Simulation summary

r²SCAN+rVV10 run on Zn2AsBr (No. 55) finished: calculated minimum direct band gap = 2.00 eV
r²SCAN+U run on CsCuMo2O8 (No. 147) (remark: the magnetic order is undecided) finished: largest site-resolved magnetic moment = 1.07 μB, magnetization = 0.11 T, FM stabilisation energy against the most favourable competing order = 0.0 meV per magnetic atom
r²SCAN+rVV10 run on LiScTe2 (No. 166) finished: mean atomic volume = 25.8 A^3/atom
r²SCAN+U+rVV10 run on Cu2WO4 (No. 2) finished: K_0 = 74 GPa
r2SCAN meta-GGA run on TaW3 (Cmcm) finished: mass density = 18.61 g/cm3, energy relative to competing phases = 14 meV atom⁻¹, electronic DOS g(E_F) = 0.34 per eV per atom
r2SCAN meta-GGA run on SbClF2 (No. 40) finished: mass density = 3.71 g/cm3, energy relative to competing phases = 25 meV atom⁻¹, cohesive energy per atom = 3.38 eV per atom
r2SCAN meta-GGA run on TaAu2 (No. 71) finished: K_0 = 207 GPa
r2SCAN meta-GGA run on V4S5 (No. 12) finished: K_0 = 73 GPa
RPBE run on Lu5W2N5 (No. 139), compare: mixture finished: V_RPBE = 14.33 A^3/atom, RPBE enthalpy of formation ΔH_f at 0 K = -1.240 eV per atom
r2SCAN meta-GGA run on BaAcSiO3N (Pnma), (210) surface finished: surface formation energy = 0.94 J/m2
r²SCAN+U run on MgFe3Ge2O8 (No. 166) finished: calculated E_g = 1.84 eV
HSE06 hybrid DFT run on ilmenite-type lithium metatantalate finished: calculated minimum direct band gap = 6.12 eV [experiment: LiTaO3 (R3c): smallest direct gap = 4.9 eV (298 K)]